Computed values

According to r²SCAN, the orthorhombic Ag2SiTe3(010) surface in #36 (7.6 Å film) has a calculated minimum direct band gap of 1.316 eV.
According to rVV10, Zn2HgS3 in P1 has a bulk modulus B0 of 49 GPa.
According to r²SCAN, a (100) film of Y2Pd2In (about 8 Å thick) has a DOS near EF (about ±0.2 eV) of 0.617 states/eV per atom.
According to PBEsol, a neutral Hf-on-Cu antisite in HfTiNi2Cu2Ga2 in P-4m2 (32-atom cell, from the pure elements) has a defect formation enthalpy ΔHf of 1.46 eV.